Q: What does HSE06 ΔSCF on r2SCAN geometries give for an In atom (neighbours O at 1.98, 2.06, 2.10 and 2.12 Å; nearest metal Ga at 2.95 Å; 2.35 Å from the defect) at an O vacancy (charge +2; the missing O was bonded to 1 In, 1 Ga and 1 Zn; nearest metals Zn at 2.0 Å, In at 2.3 Å, Ga at 2.5 Å, Zn at 3.1 Å and In at 3.3 Å) in amorphous InGaZnO4 (cooled at 270 K/ps) (remark: not checked against measurements; a learned potential made the glass; without the cell's charged background, about 0.2 eV higher per unit of positive charge)?
A: The indium 3d core-level binding energy minus its mean value in the film without defects is 0.76 eV.